* amorphous In-Ga-Zn oxide (In:Ga:Zn = 1:2:1), O atom (bonded to 1 In, 1 Ga and 1 Zn; 3.28 Å from the defect) at interstitial H (charge -1; as H on metal; nearest metals Ga at 1.6 Å, Zn at 2.1 Å, In at 2.8 Å, Zn at 3.0 Å and Zn at 3.2 Å): LAK on r²SCAN geometries (remark: such values missed their lab check; a learned potential made the glass; usually not the lowest form at this charge) nuclear quadrupole coupling constant C_Q of ¹⁷O 4.96 MHz
* amorphous In-Zn mixed oxide with a molar In-to-Zn ratio of 1:2, O atom (bonded to 2 In and 2 Zn; 2.73 Å from the defect) at an O vacancy holding two H (charge 0; as two H on metals; the missing O was bonded to 2 In and 2 Zn; nearest metals In at 2.1 Å, Zn at 2.2 Å, Zn at 2.4 Å, In at 2.8 Å and Zn at 3.0 Å): HSE06 on r²SCAN geometries (remark: such values missed their lab check; a learned potential made the glass; includes a lasting rearrangement of the glass) nuclear quadrupole coupling constant C_Q of ¹⁷O 2.26 MHz
* amorphous In2O3 (a-In2O3), O atom (bonded to 3 In; 3.65 Å from the defect) at interstitial H (charge -1; as a hydroxyl; nearest metals In at 2.3 Å, In at 2.7 Å, In at 2.7 Å, In at 2.8 Å and In at 3.1 Å): r2SCAN (remark: such values missed their lab check; a learned potential made the glass; it may ionize in a larger cell; metals trap two of the electrons, and in HSE06 such forms are almost never as stable as charge +1; includes a lasting rearrangement of the glass) nuclear quadrupole coupling constant C_Q of ¹⁷O 4.53 MHz, asymmetry parameter η of the electric field gradient tensor 0.35
* amorphous In-Zn mixed oxide with a molar In-to-Zn ratio of 1:3, O atom (bonded to 4 Zn; 2.52 Å from the defect) at interstitial H (charge -1; as a hydroxyl; nearest metals Zn at 2.2 Å, Zn at 2.4 Å, Zn at 2.5 Å, Zn at 2.5 Å and Zn at 2.6 Å): r2SCAN (remark: such values missed their lab check; a learned potential made the glass; it may ionize in a larger cell; metals trap two of the electrons, and in HSE06 such forms are almost never as stable as charge +1) nuclear quadrupole coupling constant C_Q of ¹⁷O 3.19 MHz, asymmetry parameter η of the electric field gradient tensor 0.61
* amorphous In-Ga mixed oxide with a molar In-to-Ga ratio of 2:1, O atom (bonded to 4 In; 3.78 Å from the defect) at interstitial H (charge -1; as a hydroxyl; nearest metals In at 2.4 Å, Ga at 2.4 Å, In at 2.6 Å, In at 2.6 Å and In at 3.1 Å): HSE06 on r²SCAN geometries (remark: such values missed their lab check; a learned potential made the glass; metals trap two of the electrons, and in HSE06 such forms are almost never as stable as charge +1; includes a lasting rearrangement of the glass) nuclear quadrupole coupling constant C_Q of ¹⁷O 2.32 MHz
* amorphous InGaZnO_x (In/Ga/Zn molar ratio 2/1/2), O atom (bonded to 2 In and 1 Ga; 3.07 Å from the defect) at an O vacancy with one H 3.5 Å away (charge -1; as H on metal; the missing O was bonded to 2 In and 1 Zn; the metals nearest to the vacant site are In at 1.6 Å, Zn at 1.7 Å, Zn at 1.8 Å, In at 3.6 Å and Zn at 4.0 Å): LAK on r²SCAN geometries (remark: such values missed their lab check; a learned potential made the glass; metals trap two of the electrons, and in HSE06 such forms are almost never as stable as charge +1) nuclear quadrupole coupling constant C_Q of ¹⁷O 3.39 MHz
* amorphous Ga-Zn mixed oxide with a molar Ga-to-Zn ratio of 5:1, O atom (bonded to 3 Ga; 3.33 Å from the defect) at interstitial H (charge -1; as a hydroxyl; nearest metals Ga at 2.4 Å, Zn at 2.5 Å, Zn at 2.5 Å, Ga at 2.6 Å and Ga at 2.7 Å): LAK on r²SCAN geometries (remark: such values missed their lab check; a learned potential made the glass; metals trap two of the electrons; includes a lasting rearrangement of the glass) nuclear quadrupole coupling constant C_Q of ¹⁷O 6.14 MHz
* amorphous Ga-Zn mixed oxide with a molar Ga-to-Zn ratio of 2:1, O atom (bonded to 3 Ga; 2.91 Å from the defect) at an O vacancy (charge +2; the missing O was bonded to 2 Ga and 1 Zn; nearest metals Zn at 1.7 Å, Ga at 2.2 Å, Ga at 2.6 Å, Ga at 3.1 Å and Zn at 3.1 Å): LAK on r²SCAN geometries (remark: such values missed their lab check; a learned potential made the glass; includes a lasting rearrangement of the glass; the sign means little, as η is near 1) nuclear quadrupole coupling constant C_Q of ¹⁷O 5.08 MHz
* amorphous In-Ga mixed oxide with a molar In-to-Ga ratio of 1:1, O atom (bonded to 1 In and 2 Ga; 3.66 Å from the defect) at an O vacancy (charge 0; the missing O was bonded to 1 In and 2 Ga; nearest metals In at 1.5 Å, Ga at 1.8 Å, Ga at 2.5 Å, Ga at 3.0 Å and Ga at 3.6 Å): HSE06 on r²SCAN geometries (remark: such values missed their lab check; a learned potential made the glass) nuclear quadrupole coupling constant C_Q of ¹⁷O 5.29 MHz
* amorphous InGaZnO_x (In/Ga/Zn molar ratio 1/3/6), O atom (neighbours Ga at 1.81 Å (which has 4 O), Zn at 1.90 Å (4 O), Zn at 1.97 Å (4 O); 2.46 Å from the defect) at an O vacancy (charge 0; the missing O was bonded to 2 Ga and 2 Zn; nearest metals Ga at 1.5 Å, Zn at 1.6 Å, Zn at 2.3 Å, Ga at 2.7 Å and Ga at 3.5 Å): r2SCAN (remark: such values missed their lab check; a learned potential made the glass) nuclear quadrupole coupling constant C_Q of ¹⁷O 4.89 MHz, asymmetry parameter η of the electric field gradient tensor 0.72
* amorphous InGaZnO_x (In/Ga/Zn molar ratio 1/4/1), O atom (bonded to 2 Ga and 1 Zn; 3.06 Å from the defect) at an O vacancy (charge +2; the missing O was bonded to 1 In, 1 Ga and 1 Zn; nearest metals Zn at 2.2 Å, In at 2.4 Å, Ga at 2.7 Å, Ga at 3.2 Å and Ga at 3.8 Å): r2SCAN (remark: such values missed their lab check; a learned potential made the glass) nuclear quadrupole coupling constant C_Q of ¹⁷O 6.21 MHz, asymmetry parameter η of the electric field gradient tensor 0.46
* amorphous Ga-Zn oxide (Ga:Zn = 1:1), O atom (bonded to 2 Ga and 1 Zn at 1.80 to 1.95 Å), defect-free, quenched sample 3: r2SCAN (remark: such values missed their lab check; a learned potential made the glass) nuclear quadrupole coupling constant C_Q of ¹⁷O 5.18 MHz, asymmetry parameter η of the electric field gradient tensor 0.55